Computed values

formula  system  functional  3D migration barrier [eV]
diamond-cubic germanium  Ca interstitial migration, doubly positive  r²SCAN  1.41